GGA-PBEsol gives Mg2SeTe in R-3m a volume of 23.0 Å³ per atom.
WC gives AlBN₂ in P-4m2 (at 5 GPa) a volume of 7.9 Å³ per atom.